Calculated properties

r2SCAN meta-GGA predicts that amorphous Mo₂C with one Mo atom replaced by Ru (site-averaged) (remark: not checked against measurements; a learned potential made the glass; some hops differ from the host atom's; sites were chosen for an easy hop of the host's atom) has an Eb(solute–V_Mo), neighbouring pair, positive for attraction of 0.15 eV and a relative activation energy for vacancy hopping vs Mo (barrier difference less binding) of -0.15 eV. r2SCAN on r2SCAN+rVV10 geometries gives one NH3 molecule in amorphous carbon-doped silicon oxide (SiCOH) with a methyl/Si molar ratio of unity (represented by Si₂₂C₂₂O₃₃H₆₆) (closest guest–host pair H···H at 2.21 Å, in one cell's bottleneck centred 1.79 Å from the nearest atom of the glass without the guest) (remark: not checked against measurements; the glass is a bond-switching model; what the saddle joins is unconfirmed; the barrier is only a lower bound for its path; a lower path may be missing) an overall permeation barrier along the optimal minimum-energy path (MEP) through the glass, referenced to the isolated gas species of 0.20 eV and an energy barrier for diffusion along the easiest path through the glass (highest point minus lowest-energy site) of 0.47 eV. DFT-LDA predicts that wurtzite-structure ZnO containing 4.17 at.% sodium and 4.17 at.% indium relative to total cations (σ = 0, monodomain, single SQS configuration, Zn₄₄Na₂In₂O₄₈) (remark: not checked against measurements) has an elastic constant C11 of 209 GPa, an elastic constant C12 of 132 GPa, an elastic constant C13 of 118 GPa, an elastic constant C33 of 214 GPa and an elastic constant C44 of 36 GPa. ωB97M-V//r2SCAN+rVV10 gives the reaction Ru(acac)2(CO)2 → Ru(acac)2(CO)* + CO (Ru(acac)2(CO)2 = bis(acetylacetonato)dicarbonylruthenium) at a full inhibitor layer of (dimethylamino)trimethylsilane (bound by SiMe3(NMe2) + H* → SiC3H9* + C2H7N; 2.8 per nm²) on amorphous SiO₂ surface bearing 4.1 OH groups per nm² (slab cell with a surface area of 1.45 nm²) (remark: not checked against measurements; a higher saddle may lie on the way; from a constrained structure, not a true saddle; one patch of a glass that a learned potential made; the slab has a lower form) an energy of the transition state with respect to the separated reactants of 1.69 eV, an activation energy from the adsorbed state of 2.63 eV and a change in transition-state energy due to the inhibitor (inhibited − uninhibited, most favorable site on each) of 1.33 eV. r2SCAN+rVV10 predicts that one Cu atom on free-standing pristine monolayer 1H-WSe2 (remark: not checked against measurements) has an Eb for penetration through the sheet, from the landing site of 2.17 eV. PBE0-D3(BJ)//ωB97X-D3(BJ) gives the gas-phase dissociation Ga(NEt2) → Ga + NEt2 (remark: not checked against measurements) a BDE(0 K) of 2.99 eV. DD-RSH-CAM predicts that interstitial Ar in ZrO2 in P42/nmc (remark: a lower state may be missing; the carriers may be the host's own; this method missed its lab check on levels) has a full width at half maximum of the emission band at 300 K for hole capture at charge -1 of 0.47 eV. PBEsol (partly with r2SCAN force constants) + T-matrix and Boltzmann transport predicts that W_Ga in zinc-blende GaP in F-43m, cubic (charge state +1, 2 unpaired electrons, free-carrier scattering neglected, defect concentration 1 × 10²⁰ cm⁻³) (remark: the same calculation in r2SCAN missed its lab check on dopants that give free carriers; leaves out scattering by the defect's spin or reorientation; from a small supercell, whose images affect the defect strongly) has an average inverse relaxation time for phonon-defect scattering at 0.5 THz (mass term only) of 0.032 ns⁻¹, an average inverse relaxation time for phonon-defect scattering at 1 THz (mass term only) of 0.78 ns⁻¹, an average inverse relaxation time for phonon-defect scattering at 1.5 THz (mass term only) of 11 ns⁻¹, an average inverse relaxation time for phonon-defect scattering at 2 THz (mass term only) of 130 ns⁻¹ and an average inverse relaxation time for phonon-defect scattering at 3 THz (mass term only) of 27 ns⁻¹. PBE0-D3(BJ) predicts that the gas-phase reaction Al(CH3CH(CH2)CH3)2Cl → Al(CH3CH(CH2)CH3)(CH3)Cl + CH3CHCH2 has a transition-state imaginary frequency, given as a positive number of 449 cm^-1, a TS bond distance of the cleaving C–C bond of 2.144 Å, an Al-C separation at the saddle point for the dissociating bond of 2.007 Å and a r(Al···C) of the newly forming bond in the transition structure of 2.115 Å. RPBE//rev-vdW-DF2 gives CH₂CN(ads) on IrSi(011) (b < a < c setting) with outermost Si layer (remark: the same calculation in rev-vdW-DF2 missed its lab check) a formation energy relative to CH₄(g), NH₃(g) and H₂(g) of 3.30 eV. r2SCAN meta-GGA predicts that an isolated 1.14 nm thick (100) slab of cubic Rh in Fm-3m, cubic (6 atomic layers thick, top surface covered by an ordered oxygen overlayer at 6.9 atoms nm⁻²) (remark: this method missed its lab check on elements' work functions) has an electron work function W, mean of the top and bottom sides of 5.46 eV. HSE06 + Boltzmann transport with a constant mean free path predicts that orthorhombic Re₃Ge₇ in Cmcm, orthorhombic (r2SCAN-optimized geometry with lattice parameters a < b < c) (remark: the same calculation in r2SCAN missed its lab check; so anisotropic that a polycrystal's value can lie far from the mean) has an ordinary RH at 295 K (H ∥ a, low-field limit, negative if electron-like) of -39.7 ×10⁻¹⁰ m³/C, a low-field Hall coefficient R0 for H ∥ b at T = 295 K of 1.05 ×10⁻¹⁰ m³/C, a normal Hall coefficient at 295 K in a weak magnetic field parallel to c (negative for n-type conduction) of 1.38 ×10⁻¹⁰ m³/C and an ordinary Hall effect (OHE) coefficient averaged over orientations at 295 K (weak field, negative for electrons) of -12.4 ×10⁻¹⁰ m³/C. PBE0-D3(BJ) gives gaseous Ge(OtBu)2 a shortest Ge-O bond length (center to ligand) of 1.765 Å, a maximum Ge-O distance between the central atom and its ligands of 1.800 Å, an IAO atomic charge at the Ge centre of 0.79 e and a q(Ge) of the central atom from Bader analysis of 1.27 e. rev-vdW-DF2 gives the reaction Ru(EtCp)(dmpd)* → Ru(dmpd)* + (EtCp)* on Ru(0001) precovered with 1.3 (EtCp) per nm² (1.59 nm² cell, dmpd: 2,4-dimethylpentadienyl) (remark: this method missed its lab check on clean surfaces' barriers; any barrier to entering the layer is left out; DFT didn't follow the whole path; the saddle is mainly another motion than the bond's breaking) a TS energy vs. gas-phase reactant of -0.03 eV. r2SCAN meta-GGA gives hydrogen interstitial (H_i) in a-InGaZnO₄ quenched at a rate of 270 K/ps (Zn–H–In bridge in charge state -1, Zn–H 1.65 Å, H–In 1.88 Å, min. H···O separation 2.69 Å) (remark: a learned potential made the glass; this method's wavenumbers just missed their lab check) an ω_max of H (harmonic) of 1740 cm^-1 and a Bader charge of H of -0.46 e. r2SCAN meta-GGA gives a Zn atom (neighbours O at 1.91, 1.95, 2.05 and 2.09 Å; nearest metal Ga at 2.85 Å; 5.24 Å from the defect) at an O vacancy holding one H (charge 0; as H on metal; the missing O was bonded to 2 Ga and 1 Zn; nearest metals Ga at 1.7 Å, Ga at 2.1 Å, Zn at 2.2 Å, Ga at 3.1 Å and Ga at 3.3 Å) in a-Ga-Zn-O (cation ratio Ga:Zn = 2:1) (remark: a learned potential made the glass; it may ionize in a larger cell; this form is never the stable one in HSE06) a s-projected atomic spin population (PAW sphere) of 0.004 electrons, a p-projected spin density integrated over the atomic PAW sphere of 0.003 electrons and a d spin density integrated over the atom's PAW sphere of 0.002 electrons. r2SCAN meta-GGA predicts that an In atom (bonded to 6 O at 2.04 to 2.49 Å) in amorphous In-Ga-Zn oxide (In:Ga:Zn = 4:2:3) (defect-free, quenched sample 1) (remark: such values missed their lab check, which had only other elements; a learned potential made the glass) has a ¹¹⁵In NMR quadrupolar coupling parameter C_Q of -212 MHz and an EFG asymmetry parameter η of 0.04. r2SCAN meta-GGA gives an O atom (bonded to 2 Ga and 1 Zn; 2.61 Å from the defect) at an O vacancy holding two H (charge +2; as one H on metal and a hydroxyl; the missing O was bonded to 1 In, 1 Ga and 2 Zn; nearest metals Ga at 1.7 Å, Zn at 2.1 Å, Zn at 2.3 Å, In at 2.8 Å and Ga at 3.5 Å) in a-In–Ga–Zn–O with cation ratio In:Ga:Zn = 1:3:2 (remark: such values missed their lab check; a learned potential made the glass) a nuclear quadrupole coupling constant C_Q of ¹⁷O of 5.46 MHz and an EFG asymmetry parameter η of 0.07. r2SCAN+rVV10 predicts that substitutional Cr on the W site next to Se vacancy in freestanding 2H-WSe₂ monolayer (remark: such values missed their lab check) has a (-1/-2) level relative to the valence band maximum of 2.31 eV, a (-1/-2) level's depth below the conduction band minimum of -0.60 eV and a (-1/-2) transition level referenced to vacuum of -3.04 eV. HSE06 hybrid DFT gives Y_Si in zinc-blende Si₀.₅Ge₀.₅ (ordered compound, not a random alloy, M_tot(q = 0) = 1 μB, M_tot(q = -1) = 0 μB) an acceptor ionization energy (0/-1) of 0.32 eV and a (0/-1) level's depth below the conduction band minimum of 0.77 eV. optB88-vdW//r2SCAN+rVV10 predicts that the reaction RuO4 → RuO4* (in which the surface's Si-N bond parts) at a full inhibitor layer of benzotriazole (bound by benzotriazole + NH2* → C6H4N3* + NH3; 3.4 per nm²), less one molecule per cell, on amorphous Si3N4 with 4.3 NH2 and 4.3 NH per nm² (1.16 nm² cell) (remark: not checked against measurements; from a constrained structure, not a true saddle; its edge-sharing tetrahedra may be unusually reactive; one patch of a glass that a learned potential made; the slab has a lower form) has an energy of the transition state with respect to the separated reactants of 3.80 eV, an activation energy from the adsorbed state of 4.61 eV and a change in transition-state energy due to the inhibitor (inhibited − uninhibited, most favorable site on each) of 3.61 eV. PBEsol ΔSCF on r2SCAN+rVV10 geometries predicts that a surface Hf atom (bonded to 4 O, and to S of the adsorbate; 0.8 Å below the adsorbate-free surface's top heavy atom) beside reacted H2S (split into SH (on Hf) and H (on O)) on pristine (001) facet of m-HfO₂ (at a coverage of 0.95/nm²) (remark: its lab check passed, but had no case like this; the surface is metastable, as it has a lower form; its calibration, in a metal, may not carry over; other products may be lower; less sure for a transition metal in a compound) has an EB(Hf 4f7/2) (adsorbate-free surface E_vac = 0, calibrated to one experimental line) of 21.58 eV. RPBE//r2SCAN+rVV10 gives the etch reaction MgCl2(s) + H(Me2amd)(g) → MgCl(Me2amd)(g) + HCl(g) (Me2amd = N,N'-dimethylacetamidinate) of bulk MgCl2 in R-3m (remark: only r2SCAN+rVV10 has a lab check's verdict) an overall reaction energy, normalised to the number of atoms removed of 1.73 eV. DFT-LDA predicts that Be-doped wurtzite Zn₀.₆₇Mg₀.₃₃O with Be on 16.7% of cation sites (fully relaxed, single Zn₂₄Mg₁₆Be₈O₄₈ SQS) (remark: the same calculation in r2SCAN+rVV10 missed its lab check) has an ε∞ perpendicular to c of 3.73 and a high-frequency relative permittivity ε∞ along c of 3.82. r2SCAN-D4//ωB97X-D3(BJ) predicts that the dissociative attachment of a free electron to NbOBr (gas phase, products NbO⁻ and Br) (remark: not checked against measurements) has a 0 K thermochemical limit for the reaction of 3.05 eV. HSE06 ΔSCF predicts that a Si atom (bonded to 1 F at 1.59 Å, 2 O at 1.62 to 1.63 Å and 1 Si at 2.28 Å; bonded to the added F; 0.4 Å into the amorphous SiO2 from the interface) at a regular Si-Si bond with added 2 F (charge 0; 0.6 Å into the Si from the interface) in a stack of model 3 of the SiO₂/Si(001) interface (remark: atoms' shifts narrowly missed their lab check; one small model of the interface; atoms move off their sites; the frozen core made Si's shifts 12% too large in test molecules) has a Si 2p binding energy shift with respect to the same atom without the defect of 1.23 eV. HSE06 hybrid DFT predicts that wurtzite-structure GaN containing 16.7 at.% calcium and 16.7 at.% silicon relative to total cations (σ = 0, monodomain, single SQS configuration, Ga₃₂Ca₈Si₈N₄₈) (remark: not checked against measurements) has a stress-form piezoelectric constant (e31) of -0.47 C/m², a stress-form piezoelectric constant (e15) of -0.29 C/m² and a clamped-film piezoelectric coefficient e31,f of -0.65 C/m². r2SCAN+rVV10 gives Al substituting for Hf paired with an O vacancy at the 180° domain wall on (100) in polar orthorhombic (Pca2₁) Hf₀.₅Zr₀.₅O₂ (tetragonal motif retained, polar layers lined up, [001] layered cation order, net defect charge +1 e, frac. coords (0, 0, 0) and (0.25, -0.25, -0.25) in the nonpolar parent, O site (CN 3), 51 Å² of DW per defect, DW migration via O displacement within its own cation tetrahedron) (remark: not checked against measurements; depends on the cell's width) a domain-wall motion barrier without the defect, for the same wall area of 0.281 eV. scalar-relativistic Hartree-Fock gives an isolated neutral S–Re atom pair (lowest electronic state found, relative to the separated-atom limit) (remark: not checked against measurements) an interatomic potential energy U(r) at r = 0.25 Å of 11052.2 eV, an interatomic potential energy U(r) at r = 0.3 Å of 7047.1 eV, an interatomic potential energy U(r) at r = 0.35 Å of 4717.9 eV, an interatomic potential energy U(r) at r = 0.4 Å of 3272.0 eV, an interatomic potential energy U(r) at r = 0.45 Å of 2310.8 eV and an interatomic potential energy U(r) at r = 0.5 Å of 1659.7 eV. r2SCAN meta-GGA predicts that Si_In-V_In in zinc-blende InP in F-43m, cubic (charge -2, Cs symmetry, local vibrational mode: the 4th highest of 6 found about its light atoms, mostly of atoms other than the defect's Si, in a phonon gap) (remark: its lab check passed, but had no case like this; further local modes may be missing) has a ²⁸Si→³⁰Si isotope shift of the harmonic frequency for the defect's Si atom of -0.5 cm^-1. LC-ωPBE-D3(BJ)/SMD//B3LYP-D4 gives the aqueous cleavage of the Ge-O bond of Ge(OH)3-OSi(OH)3 (a cluster model of SiGe's oxide) by H2O2 (keeping its O-O bond) (3 extra explicit H2O, [etchant] = 1 M, associative pathway) (remark: this method missed its lab check; the change with temperature is unreliable) a log10 of the per-bond transition state theory rate in s⁻¹ at 80 °C in 1 M etchant of 2.3. r2SCAN meta-GGA predicts that a Ga atom (with a share of the trapped electrons; neighbours O at 1.88, 1.88 and 1.91 Å; nearest metal Ga at 2.53 Å; 1.62 Å from the defect) at an O vacancy (charge 0; the missing O was bonded to 1 In, 2 Ga and 1 Zn; nearest metals Ga at 1.6 Å, Ga at 1.7 Å, Zn at 1.8 Å, In at 2.8 Å and Ga at 3.2 Å) in a-In–Ga–Zn–O with cation ratio In:Ga:Zn = 1:3:6 (remark: a learned potential made the glass) has a defect-induced increase in the s-electron population of the atom's sphere of 0.08.